DFT results

We ran r2SCAN+rVV10 on the (001) surface plane of Ba3NiScGeO4 in P4/nmm, no. 129 (no spin) and found that its specific surface energy is 0.61 J/m2.
We ran DFT-r2SCAN on the (100) surface plane of LiGaO2 in Fd-3m, no. 227 and found that its specific surface energy is 0.90 J/m2.
When the (132) surface plane of Ni3GaGe2Si3 in Imm2, no. 44 (no spin) is calculated with DFT-r2SCAN, the specific surface energy is 1.20 J/m2.
When the (110) surface plane of Ni4IrPd3 in P4/mmm, no. 123 is calculated with DFT-r2SCAN, the specific surface energy is 2.09 J/m2.
When the (331) surface plane of HfGe53 in F-43m, no. 216 is calculated with DFT-r2SCAN (remark: may be polar), the specific surface energy is 1.14 J/m2.
We ran r2SCAN+rVV10 on the (10-12) surface of Nb(SeO3)F3 in P3 and found that its specific surface energy is 0.43 J/m2.
We ran DFT-r2SCAN on the (11-22) surface plane of ZnTiN2 in P3m1, no. 156 and found that its specific surface energy is 1.67 J/m2.
When the (0001) surface of Cu2S3 in P-3m1 is calculated with DFT-r2SCAN (remark: perhaps lowered by a distortion), the specific surface energy is 0.13 J/m2.
We ran DFT-r2SCAN on the (001) surface plane of CaYNiGa3 in Pmmn, no. 59 (no spin) and found that its specific surface energy is 0.51 J/m2.
When the (001) surface of Zr8O3N2 in C2/m is calculated with DFT-r2SCAN, the specific surface energy is 1.78 J/m2.
We ran DFT-r2SCAN on the (103) surface of Pt3Sb in I4/mmm and found that its specific surface energy is 0.96 J/m2.
We ran r2SCAN+rVV10 on the (110) surface plane of VO(AsO4) in P2_1/c, no. 14 and found that its specific surface energy is 0.63 J/m2.
We ran DFT-r2SCAN on the (101) surface of Cs4Ta3VN8 in P-4 and found that its specific surface energy is 1.26 J/m2.
When the (112) surface plane of kesterite-type Cu2CdSnS4 is calculated with r2SCAN+rVV10 (remark: may be polar), the specific surface energy is 0.64 J/m2.
When the (21-30) surface plane of NiAs-type AlAs is calculated with DFT-r2SCAN, the specific surface energy is 0.59 J/m2.
When the (120) surface plane of Sr4Ti4O11 in Amm2, no. 38 is calculated with DFT-r2SCAN, the specific surface energy is 1.20 J/m2.
We ran DFT-r2SCAN on the (100) surface plane of BaCu3PaSe5 in C2/m, no. 12 (remark: may be polar) and found that its specific surface energy is 0.41 J/m2.
We ran DFT-r2SCAN on the (001) surface plane of Nb11VSi11B in Amm2, no. 38 and found that its specific surface energy is 1.74 J/m2.
We ran DFT-r2SCAN on the (331) surface plane of RhAlGe in F-43m, no. 216 and found that its specific surface energy is 1.27 J/m2.
We ran DFT-r2SCAN on the (100) surface plane of Ag24PdS7Br8 in P-1, no. 2 (remark: perhaps lowered by a distortion) and found that its specific surface energy is 0.15 J/m2.
When the (118) surface plane of Al5GeP4 in I-4m2, no. 119 is calculated with DFT-PBEsol, the specific surface energy is 0.95 J/m2.
When the (10-12) surface plane of Pm2Cd3F12 in P-3, no. 147 is calculated with r2SCAN+rVV10, the specific surface energy is 0.94 J/m2.
We ran DFT-r2SCAN on the (310) surface plane of Ag24TaO4(PO4)7 in I23, no. 197 (remark: perhaps lowered by a distortion) and found that its specific surface energy is 0.58 J/m2.
We ran DFT-r2SCAN on the (107) surface plane of ZrZnGa2 in I4/mmm, no. 139 and found that its specific surface energy is 1.43 J/m2.
We ran r2SCAN+rVV10 on the (011) surface plane of Li2MgSnSe4 in Aem2, no. 39 and found that its specific surface energy is 0.65 J/m2.
When the (107) surface plane of Y3Ni8Ge8 in I4/mmm, no. 139 (no spin) is calculated with DFT-r2SCAN, the specific surface energy is 1.27 J/m2.
We ran r2SCAN+rVV10 on the (101) surface plane of B2AsP in I-42d, no. 122 (remark: may be polar) and found that its specific surface energy is 2.21 J/m2.
When the (10-10) surface plane of PbBAsO5 in P3_1, no. 144 is calculated with DFT-r2SCAN, the specific surface energy is 0.42 J/m2.
We ran DFT-r2SCAN on the (11-23) surface plane of Al3Si2C2N3 in R3m, no. 160 (remark: may be polar) and found that its specific surface energy is 3.04 J/m2.
When the (112) surface plane of HgBeTe2 in P-4m2, no. 115 is calculated with r2SCAN+rVV10, the specific surface energy is 0.33 J/m2.
When the (211) surface plane of Ta3Ir4Al2Sb3 in P-42m, no. 111 is calculated with r2SCAN+rVV10 (remark: may be polar), the specific surface energy is 2.16 J/m2.
We ran r2SCAN+rVV10 on the (321) surface of Rh2Pd2ZnIn3 in Pn-3m and found that its specific surface energy is 1.46 J/m2.